Computed values

| Compound | Space group | Case | Theory | Remark | Result |
|---|---|---|---|---|---|
| Cd2PI | - | nanosheet | PBE | - | hole effective mass (harmonic mean over directions) 0.129 m_0 |
| ordered Hf0.5Zr0.5O2 | P2_1 | under biaxial strain of -1.6% in the (100) plane | revPBE | doubtful | hole effective mass (harmonic mean over directions) 2.342 m_0 |
| SrPbHf2Se6 | Amm2 | - | r2SCAN | - | hole effective mass (harmonic mean over directions) 0.286 m_0 |
| WMoS2Se2 | P-6m2 | - | GFN1-xTB (tight binding) | doubtful: it relaxed to a cell whose proportions differ from the given one's by over 8% | hole effective mass (harmonic mean over directions) 1.087 m_0; Voigt–Reuss–Hill shear modulus 33.17 GPa; Young's modulus E in the Hill approximation 82.90 GPa; elastic constant C11 165.8 GPa; elastic constant C12 30.67 GPa |
| alpha-LiH2N | I-4 | - | PBE+D3(BJ) | - | hole effective mass (harmonic mean over directions) 4.180 m_0 |
| YScAlN3 | Imm2 | at 4 GPa | PBEsol | - | hole effective mass (harmonic mean over directions) 0.419 m_0 |
| MgZnSSe | P3m1 | +1.5% biaxial strain in the (0001) plane | PBEsol | - | hole effective mass (harmonic mean over directions) 0.491 m_0 |
| InGa2Al3P6 | Pm | under biaxial strain of +0.5% in the (010) plane | PBE | - | hole effective mass (harmonic mean over directions) 0.316 m_0 |